Computed values

Crystal & System & Method & Remark & Harmonic vibrational wavenumber ν̃ [cm^-1] \\
\hline
Si(100)-(2×1)-H phase with all dimers doubly occupied as H–Si–Si–H & band of the symmetric Si-C stretch of CH3 bonded to Si (one mode per cell) at the reacting site after the step Si-H* + SiMe3(NMe2) → Si-SiMe3* + HNMe2, 1.2 nm² cell & rev-vdW-DF2 & the product may have lower forms & 606 \\